{"compound": "gaseous Si(iBu)Cl2", "system": "name: dichloro(isobutyl)silicon", "method": "binary-encounter-Bethe (BEB) theory on Hartree-Fock orbitals with an ωB97M-V threshold", "remark": "not checked against measurements", "total electron impact ionisation cross-section at 70 eV [Å²]": 19.3, "total electron impact ionisation cross-section at 100 eV [Å²]": 18.6, "total electron impact ionisation cross-section at 200 eV [Å²]": 14.5, "total electron impact ionisation cross-section at 500 eV [Å²]": 8.38, "total electron impact ionisation cross-section at 1000 eV [Å²]": 5.04}
{"compound": "gaseous TeMe(CF3)", "system": "name: methyl(trifluoromethyl)tellurium", "method": "binary-encounter-Bethe (BEB) theory on Hartree-Fock orbitals with an ωB97M-V threshold", "remark": "not checked against measurements", "total electron impact ionisation cross-section at 70 eV [Å²]": 11.2, "total electron impact ionisation cross-section at 100 eV [Å²]": 11.2, "total electron impact ionisation cross-section at 200 eV [Å²]": 9.30, "total electron impact ionisation cross-section at 500 eV [Å²]": 5.72, "total electron impact ionisation cross-section at 1000 eV [Å²]": 3.55}
{"compound": "gaseous NI2", "system": "name: nitrogen diiodide", "method": "binary-encounter-Bethe (BEB) theory on Hartree-Fock orbitals with an ωB97M-V threshold", "remark": "not checked against measurements; its ionization threshold is unsure", "total electron impact ionisation cross-section at 70 eV [Å²]": 11.9, "total electron impact ionisation cross-section at 100 eV [Å²]": 11.0, "total electron impact ionisation cross-section at 200 eV [Å²]": 8.11, "total electron impact ionisation cross-section at 500 eV [Å²]": 4.51, "total electron impact ionisation cross-section at 1000 eV [Å²]": 2.68}
{"compound": "gaseous MnF", "system": "name: manganese monofluoride", "method": "binary-encounter-Bethe (BEB) theory on Hartree-Fock orbitals with an ωB97M-V threshold", "remark": "not checked against measurements; Hartree-Fock's electronic state may differ from DFT's", "total electron impact ionisation cross-section at 70 eV [Å²]": 4.34, "total electron impact ionisation cross-section at 100 eV [Å²]": 4.42, "total electron impact ionisation cross-section at 200 eV [Å²]": 3.90, "total electron impact ionisation cross-section at 500 eV [Å²]": 2.58, "total electron impact ionisation cross-section at 1000 eV [Å²]": 1.66}
{"compound": "gaseous MgI2", "system": "name: magnesium diiodide", "method": "binary-encounter-Bethe (BEB) theory on Hartree-Fock orbitals with an ωB97M-V threshold", "remark": "not checked against measurements", "total electron impact ionisation cross-section at 70 eV [Å²]": 13.2, "total electron impact ionisation cross-section at 100 eV [Å²]": 11.8, "total electron impact ionisation cross-section at 200 eV [Å²]": 8.36, "total electron impact ionisation cross-section at 500 eV [Å²]": 4.50, "total electron impact ionisation cross-section at 1000 eV [Å²]": 2.63}
{"compound": "gaseous 1-C6H12", "system": "name: 1-hexene", "method": "binary-encounter-Bethe (BEB) theory on Hartree-Fock orbitals with an ωB97M-V threshold", "remark": "not checked against measurements", "total electron impact ionisation cross-section at 70 eV [Å²]": 15.3, "total electron impact ionisation cross-section at 100 eV [Å²]": 15.0, "total electron impact ionisation cross-section at 200 eV [Å²]": 11.8, "total electron impact ionisation cross-section at 500 eV [Å²]": 6.91, "total electron impact ionisation cross-section at 1000 eV [Å²]": 4.18}
{"compound": "gaseous Ni(MeCp)(OH)", "system": "name: hydroxo(methylcyclopentadienyl)nickel", "method": "binary-encounter-Bethe (BEB) theory on Hartree-Fock orbitals with an ωB97M-V threshold", "remark": "not checked against measurements; its ionization threshold is unsure; Hartree-Fock's electronic state may differ from DFT's", "total electron impact ionisation cross-section at 70 eV [Å²]": 16.5, "total electron impact ionisation cross-section at 100 eV [Å²]": 16.6, "total electron impact ionisation cross-section at 200 eV [Å²]": 13.9, "total electron impact ionisation cross-section at 500 eV [Å²]": 8.67, "total electron impact ionisation cross-section at 1000 eV [Å²]": 5.41}
{"compound": "gaseous MoS2", "system": "name: molybdenum disulfide", "method": "binary-encounter-Bethe (BEB) theory on Hartree-Fock orbitals with an ωB97M-V threshold", "remark": "not checked against measurements; its ionization threshold is unsure; Hartree-Fock's electronic state may differ from DFT's", "total electron impact ionisation cross-section at 70 eV [Å²]": 12.1, "total electron impact ionisation cross-section at 100 eV [Å²]": 11.4, "total electron impact ionisation cross-section at 200 eV [Å²]": 8.65, "total electron impact ionisation cross-section at 500 eV [Å²]": 4.93, "total electron impact ionisation cross-section at 1000 eV [Å²]": 2.95}